DFT results

r2SCAN gives a pair made of H in an interstitial position and a Sc atom occupying an Al lattice site in wurtzite AlN (P63mc) (in the q = +1 charge state) (remark: such values missed their lab check) an initial-state N 1s binding-energy shift from the perfect crystal (mean over 2 atoms 3.3 Å from the defect's centre) of 0.62 eV.